{"compound": "hexagonal Ca2PH", "space_group": "P-6m2, #187", "system": "at 6 GPa", "method": "DFT (r2SCAN)", "lattice constant a [Å]": 4.550, "unit cell dimension c [Å]": 5.313, "theoretical density [g/cm3]": 1.955, "average nearest-neighbor distance ⟨d_NN⟩ [Å]": 2.627}
{"compound": "monoclinic Gd4Co2In5", "space_group": "P2/m, #10", "method": "PBE+U", "lattice constant a [Å]": 7.735, "unit-cell parameter b [Å]": 3.657, "unit cell dimension c [Å]": 9.528, "lattice parameter β (conventional cell) [deg]": 95.10}
{"compound": "rhombohedral SrMgSe2", "space_group": "R-3m, #166", "system": "(0001) biaxial strain, ε = -0.75%", "method": "DFT (PBEsol)", "lattice constant a [Å]": 4.094, "unit cell dimension c [Å]": 20.28, "theoretical density [g/cm3]": 4.567, "average nearest-neighbor distance ⟨d_NN⟩ [Å]": 2.847, "smallest first-neighbour distance of strontium [Å]": 3.041, "maximum first-shell bond length around strontium [Å]": 3.041}
{"compound": "trigonal elemental selenium", "space_group": "P3221, #154", "method": "PBE+D3(BJ)", "lattice constant a [Å]": 4.061, "unit cell dimension c [Å]": 5.134, "theoretical density [g/cm3]": 5.365, "average nearest-neighbor distance ⟨d_NN⟩ [Å]": 2.444, "shortest Se nearest-neighbor distance [Å]": 2.444, "experimental value": "a = 4.36, c = 4.96 Å (γ), density 4.79 g/cm³ (metallic, 298 K)"}
{"compound": "CdGeSe2", "system": "isolated sheet", "method": "DFT (PBEsol)", "lattice constant a [Å]": 4.098, "average nearest-neighbor distance ⟨d_NN⟩ [Å]": 2.579, "z_max − z_min of the atomic positions [Å]": 4.756}
{"compound": "hcp elemental cadmium", "method": "PBE+D3(BJ)", "lattice constant a [Å]": 3.033, "unit cell dimension c [Å]": 5.304, "theoretical density [g/cm3]": 8.835, "average nearest-neighbor distance ⟨d_NN⟩ [Å]": 3.033, "experimental value": "a = 2.98, c = 5.62 Å (hcp, 298 K), density 8.64 g/cm³ (hcp, 293 K)"}
{"compound": "PdNiGe2", "space_group": "Pmn21", "system": "+2.25% biaxial strain in the (001) plane", "method": "DFT (r2SCAN)", "lattice constant a [Å]": 3.602, "unit-cell parameter b [Å]": 5.677, "unit cell dimension c [Å]": 5.903, "theoretical density [g/cm3]": 8.539, "average nearest-neighbor distance ⟨d_NN⟩ [Å]": 2.422, "smallest first-neighbour distance of palladium [Å]": 2.415}
{"compound": "rhombohedral Li6Ni2Tl3", "space_group": "R-3m, #166", "method": "DFT (PBE)", "lattice constant a [Å]": 4.481, "unit cell dimension c [Å]": 30.95}